Calculations on AlGaO3 (R-3) with DFT (PBEsol) yield a lattice constant a of 4.884 Å and a lattice constant c of 13.25 Å.
With HSE06 hybrid DFT, we obtain for a neutral V_O center (site 7 of 8) in TiZr2HfO8 (Cm) (36-atom simulation cell) a theoretical widest gap near the Fermi level of 3.367 eV and a theoretical gap between filled and empty levels of 1.110 eV.